Calculated properties

- CuTiGe (P63mc), (11-20) surface, 8.1 Å film: DFT-PBEsol work function φ 4.5 eV
- Hf3Mn2Fe (P4/mmm), (110) surface, 8.8 Å film: DFT-HSE06 (remark: doubtful) work function φ 4.3 eV
- CaNiSi2, (11-20) film, about 8 Å thick (on the ordered crystal's own axes), with Sr for the outermost Ca: SG4 work function φ 3.3 eV
- PdNiIn2Bi (P3m1), (11-20) surface, 4.5 Å film: DFT-r2SCAN work function φ 4.3 eV
- ScAlGe(100) surface (P4/nmm), 11.6 Å film: r²SCAN+SOC work function φ 3.9 eV
- Fe2Co3Ni2(100) surface (C2/m), 7.7 Å film: DFT-r2SCAN work function φ 4.1 eV
- AgIn4(110) surface (I4/mmm), 7.0 Å film: DFT-PBEsol work function φ 4.2 eV
- CrAl8 (I4/mmm), (001) surface, 3.9 Å film: r²SCAN+rVV10 work function φ 4.5 eV
- MoVS4, iodine atom occupying a sulfur lattice site (next to 2 Mo and 1 V) in a sheet, 1 in 24: HISS (remark: doubtful) work function φ 5.8 eV
- Sr2Cu3O5(100) surface (Cmmm), 7.8 Å film: r²SCAN+D3(BJ) work function φ 4.3 eV
- SrRhZn, film, in (100) orientation,, about 9 Å thick (on the ordered crystal's own axes): HSE12s work function φ 3.0 eV
- PdSeS (P3m1), 2D form, 3 layers: rev-vdW-DF2 (remark: doubtful) work function φ 5.1 eV
- MgTaGe, film, in (001) orientation,, about 14 Å thick (on the ordered crystal's own axes), with In for the outermost Mg: PBEsol+SOC work function φ 4.6 eV
- La4YAu5(110) surface (P4/mmm), 7.8 Å film: DFT-HSE06 work function φ 3.0 eV
- HfAg, film, in (001) orientation,, about 13 Å thick, with Zr for the outermost Hf: DFT-r2SCAN work function φ 4.2 eV
- HfMoN (P4/nmm), (101) surface, 8.8 Å film: DFT-PBEsol work function φ 4.3 eV
- Ti2MoAl, (110) film, about 14 Å thick: HSEsol work function φ 4.7 eV
- Hf2TiSe6, neutral titanium-site vacancy in a sheet, 36-atom cell: r²SCAN+D3(BJ)-ATM work function φ 6.3 eV
- Sc4TiIr5(110) surface (P4/mmm), 8.7 Å film: DFT-HSE06 work function φ 4.3 eV
- Ta3Mo, film, in (001) orientation,, about 11 Å thick ({332} on the underlying cubic axes): rMS-RPBEl work function φ 3.8 eV
- YZnNiGe2(100) surface (I-4m2), 6.0 Å film: HISS work function φ 4.2 eV
- Sc5SbSe4 (Immm), (100) surface, 11.0 Å film: DFT-PBEsol work function φ 3.4 eV
- Ta3Pt4(110) surface (I4/mmm), 9.5 Å film: optPBE-vdW work function φ 4.9 eV
- IrPdSi2(001) surface (P2_1/m), 12.1 Å film: r²SCAN+SOC work function φ 4.7 eV
- TiNi4(110) surface (I4/m), 7.9 Å film: DFT-r2SCAN work function φ 4.3 eV
- Fe3Ir8(100) surface (C2/m), 8.1 Å film: DFT-HSE06 (remark: doubtful) work function φ 4.9 eV
- MgSc4Ag5(110) surface (P4/mmm), 9.4 Å film: DFT-r2SCAN work function φ 3.7 eV
- LaPt2SnP (P4/nmm), (110) surface, 8.9 Å film: HISS work function φ 4.1 eV
- TiTcCoSn(110) surface (F-43m), 4.3 Å film: DFT-PBEsol work function φ 4.4 eV
- LaRh2Zn5(010) surface (Immm), 3.7 Å film: DFT-HSE06 work function φ 3.8 eV
- Ag3Al (C2/c), (001) surface, 11.7 Å film: DFT (LDA) work function φ 4.9 eV
- TiMo11 (Cmmm), (010) surface, 6.6 Å film: DFT-r2SCAN work function φ 4.8 eV